First-principles data

- cubic BaF2 (Fm-3m), Cs_{Ba}, 25% Cs: PBE net μ_spin per cell 1 μB, max. atomic spin moment m_s 0.085 μB
- Hf2ZrTiN4Br4 (Fmm2): rev-vdW-DF2 (remark: doubtful) hole eff. mass (directional harmonic avg.) 0.564 m_e
- SnSi2Ge3 (Imm2), (010) facet, 18.2 Å film, hydrogen-capped: PBEsol E_surf with the bulk solid and H2 molecules as reference states 0.257 J m-2
- TaVC (P-3m1), Zr substituting for V, 1 in 8: LDA D(E) averaged from about 0.4 eV below to about 0.4 eV above E_F 0.531 states/eV per atom
- Cd3SSeTe (Imm2): HSE06@PBE calculated band gap 1.15 eV
- Hf2TaNbV8 (R3m): PET-MAD-S 1.6 (machine-learned potential) G_VRH 49.01 GPa, VRH Young's modulus 130.7 GPa, maximum zone-centre phonon frequency ω_max of the modelled cell 246.9 1/cm, formation energy referenced to the R-3m phases of HfTaV4 and HfNbV4 0.532 meV/atom
- coesite (SiO2) (C2/c), B substituting for Si (site 2 of 2), 1 in 8: PBEsol (remark: doubtful) substitutional energy 4.17 eV
- Ge2SSe (Pmc21), sheet, 3 layers: optB86b-vdW (remark: doubtful) conduction band minimum below the vacuum level 3.59 eV
- HgZnF4, (100) thin film, about 10 Å thick ({110} on the underlying tetragonal axes), with Cl for the outermost F: HSE06@PBE calculated band gap 2.00 eV
- Pb4TeSe3 (R3m): r²SCAN elastic constant C44 15.30 GPa, Voigt-Reuss-Hill Poisson ratio ν_VRH 0.295, polycrystalline longitudinal sound velocity 2.649 km s⁻¹, shear sound speed (polycrystalline) 1.427 km s⁻¹, elastic Debye temperature θ_D 150.3 K
- Zr2IrAuSn2 (R3m), (11-20) surface, 9.0 Å film: HSE06 calculated band gap 0.16 eV
- InScGa2Al2N6 (Cm): PBE volume 12.5 Å³/atom
- GeSb2Te4, Br_{Te} (3-fold site) in a sheet, 25% Br: PBEsol (remark: doubtful) electron work function 4.12 eV
- marcasite-type OsP2: PBEsol heat of formation -0.59 eV atom⁻¹ [measured: formation enthalpy -33 kcal/mol, or -0.477 eV/atom (298 K)]
- MoAl2 (Cmmm), (010) facet, 18.2 Å film: PBE electron work function 4.30 eV
- CuAu-ordered InGaSb2 (P-4m2): r²SCAN maximum zone-centre phonon frequency ω_max of the modelled cell 200.1 1/cm, formation energy referenced to the F-43m phases of InSb and GaSb 18.83 meV/atom